Computed values

Zr2Al2O7 in non-crystalline form, reaction Zr-O + H2O → Zr-OH + H-O of one molecule with one Zr-O bond, breaking one 2.18 Å bond, chosen for its low saddle-point energy, between an attacked Zr with 6 O ligands and a leaving O linking 3 Zr at 104° and 133° to the bond; rev-vdW-DF2 on r²SCAN+rVV10 geometries (remark: the same calculation in r2SCAN+rVV10 missed its lab check on reaction energies; a learned potential made the glass; other bonds change too; the search is unsure in glasses with a metal; the attacked bond doesn't fully break); overall reaction energy from the free gas molecule and guest-free glass to the product (negative if downhill) -0.24 eV